Compound, Space group, Method, Bulk modulus K [GPa]
CaNiGa2, Cmcm, DFT (r2SCAN), 67
Zn3MgTe4, I-42m, r²SCAN+rVV10, 48
NbCa3O6, R-3, DFT (r2SCAN), 109
CuMnCl3, R-3, r²SCAN+U, 22